Computed values

Within r²SCAN, harmonic, Ho₂Ba₃O₆ (#167) is found to have a lowest optical phonon at Γ (negative if imaginary) by r2SCAN of 67 cm⁻¹, a highest phonon at Γ without the LO shift by r2SCAN of 574 cm⁻¹, a lowest phonon among the waves that double the cell (negative if imaginary) by r2SCAN of 47 cm⁻¹, a most imaginary phonon (negative, or 0 if there is none) by r2SCAN of 0 cm⁻¹, a top of the phonon spectrum by r2SCAN of 587 cm⁻¹ and a mean phonon frequency by r2SCAN of 231 cm⁻¹.